We ran r²SCAN on La2ScPt4Si3 in P-4m2, tetragonal and found that its absorptive part of the interband relative permittivity at 3 eV is 9.2 and its absorptive part of the interband relative permittivity at 5 eV is 9.0.

We ran r2SCAN+rVV10 on K2ZrSnSe4 in P2/m, monoclinic and found that its B_0 is 40 GPa.

When TlThBr5 in Immm, orthorhombic is calculated with r2SCAN+rVV10, the E(VB) − E(VB−1) is 0.26 eV.

When AgPuTeSe in C2/m is calculated with r2SCAN+rVV10, the magnetization M is 0.00 μ_B/atom.

We ran r2SCAN+rVV10 on NHS2O4Cl2 in P21/c and found that its nearest-neighbour bond length d(N–H) is 1.03 Å, its nearest-neighbour bond length d(S–O) is 1.42 Å and its nearest-neighbour bond length d(S–Cl) is 2.01 Å.

When Zr2Rh5ZnB2 in P4/mbm, tetragonal is calculated with r²SCAN, the lightness in the CIE L*a*b* color space is 77, the a* value is 3, the CIELAB b* is 4 and the CIE 1976 a,b chroma is 5.

We ran r2SCAN+U on TbCrTeO6 in P-31c, trigonal and found that its Curie–Weiss temperature excluding 4f moments is -30 K.

We ran r²SCAN on Nb4FeP in P4/mcc, tetragonal and found that its Nb 4d contribution to N(E_F) in states per eV per Nb atom is 0.86, its Fe 3d contribution to N(E_F) in states per eV per Fe atom is 0.75 and its P 3p contribution to N(E_F) in states per eV per P atom is 0.073.

When Cs2KRhOF5 in I4mm, tetragonal is calculated with r²SCAN, the V/N is 18.6 Å³/atom.

When CaMgAu5 in I-4m2, tetragonal is calculated with r²SCAN, the V_zz(Ca) is 0.52 ×10²¹ V/m², the (V_xx − V_yy)/V_zz at the Ca site is 0.00, the magnitude of the Ca quadrupole coupling constant is 0.517 MHz, the maximum calcium nuclear quadrupole resonance (NQR) frequency is 0.111 MHz, the V_zz(Mg) is -1.20 ×10²¹ V/m² and the (V_xx − V_yy)/V_zz at the Mg site is 0.00.

We ran r²SCAN on YMg11 in I4_1/amd, tetragonal and found that its ρλ along the worst axis is 27.3 ×10⁻¹⁶ Ω m².

We ran r²SCAN on MnAg2Au in I4/mmm, tetragonal and found that its calculated energy band gap is 0.00 eV.

When C6H6CdN4O4 in P-1, triclinic is calculated with r2SCAN+rVV10, the nearest-neighbour bond length d(O–H) is 0.97 Å, the nearest-neighbour bond length d(C–H) is 1.08 Å, the N–N nearest-neighbor distance is 1.15 Å, the nearest-neighbour bond length d(C–O) is 1.26 Å, the nearest-neighbour bond length d(O–N) is 1.32 Å and the C–C nearest-neighbor distance is 1.37 Å.

We ran r2SCAN+rVV10 on Na3Li3MgBr8 in R-3m, rhombohedral and found that its calculated energy band gap is 5.21 eV.

We ran r²SCAN on ScRh4ZnAl2 in P4/mmm, tetragonal and found that its number of electrons in occupied 3d states per Sc atom is 1.8, its barycentre of the filled part of the Sc 3d band referenced to the Fermi energy is -2.97 eV, its number of electrons in occupied 4d states per Rh atom is 8.5, its barycentre of the filled part of the Rh 4d band referenced to the Fermi energy is -2.71 eV, its number of electrons in occupied 3d states per Zn atom is 10 and its barycentre of the filled part of the Zn 3d band referenced to the Fermi energy is -7.14 eV.

When Ba2P7I in P21/m is calculated with r2SCAN+rVV10, the m_h* (∥ b) is 0.28 mₑ, the valence-band hole effective mass at an angle of 11° to a is 5.9 mₑ and the hole effective mass at 11° from the normal to the ab plane is 22 mₑ.

When CaYCuTe2Se in Cmcm, orthorhombic is calculated with r2SCAN+rVV10, the average net Bader charge per Ca atom is 1.50 e, the average net Bader charge per Y atom is 1.86 e, the average net Bader charge per Cu atom is 0.20 e, the average net Bader charge per Te atom is -1.16 e and the average net Bader charge per Se atom is -1.25 e.

We ran r²SCAN on potassium fluorohafnate in Fm-3m, cubic and found that its CBM effective mass is 0.58 mₑ.

When BaLaAu2 in Pmn21 is calculated with r²SCAN, the density of states at the Fermi level is 0.84 per eV per atom.

We ran r²SCAN on CaRhO3 in P2_1/m, monoclinic and found that its Bader volume averaged over Ca sites is 10.9 Å3, its Bader volume averaged over Rh sites is 11.0 Å3 and its Bader volume averaged over O sites is 11.3 Å3.

We ran r²SCAN on EuMgGe in Pnma and found that its number of electrons in occupied 5d states per Eu atom is 1.7, its barycentre of the filled part of the Eu 5d band referenced to the Fermi energy is -2.71 eV, its number of electrons in occupied 4f states per Eu atom is 6.9, its barycentre of the filled part of the Eu 4f band referenced to the Fermi energy is -0.30 eV, its number of electrons in occupied 4s states per Ge atom is 1.4 and its barycentre of the filled part of the Ge 4s band referenced to the Fermi energy is -8.33 eV.

We ran r²SCAN on Y3ScMg6 in P2_1/m, monoclinic and found that its Y 4d contribution to N(E_F) in states per eV per Y atom is 1.27 and its Sc 3d contribution to N(E_F) in states per eV per Sc atom is 1.56.

When YTaCo2Sb2 in Pmn2_1, orthorhombic is calculated with r²SCAN, the number of electrons in occupied 5s states per Sb atom is 1.5, the occupied Sb 5s band center relative to the valence band maximum is -9.97 eV, the number of electrons in occupied 5p states per Sb atom is 3.6 and the occupied Sb 5p band center relative to the valence band maximum is -3.41 eV.

We ran r²SCAN on K3ZnB5O10 in P2_1/c, monoclinic and found that its V/N is 13.3 Å³/atom.